Simulation summary

Formula  Functional  Remark  Result
gas-phase formation of TiBr3Cl and Al(CH3)2Br from TiBr4 and Al(CH3)2Cl via ligand exchange  collision-limit rate theory on ωB97M-V//ωB97X-D3(BJ)  not checked against measurements; no saddle was found, and the real rate may be far lower  upper bound on log₁₀(k∞/k_coll) at 100 °C -0.1; upper bound on log₁₀(k∞/k_coll) at 200 °C -0.1; upper bound on log₁₀(k∞/k_coll) at 300 °C -0.1; upper bound on log₁₀(k∞/k_coll) at 400 °C -0.1
hydrogen transfer from cyclo[C(CH2)CCHCHCH]* to the Sc/Si-terminated ScSi(010) surface (forming cyclo[C(CH2)CCCHCH]* + H*, axes c < a < b)  harmonic transition-state theory on r²SCAN+rVV10//rev-vdW-DF2  the same calculation in rev-vdW-DF2 missed its lab check on barriers  log10(kf/s⁻¹) at 200 °C -1.2; log10(kf/s⁻¹) at 300 °C 1.3; log10(kf/s⁻¹) at 400 °C 3.1; log10 of the backward rate constant in site⁻¹ s⁻¹ at 300 °C and unit coverages 1.7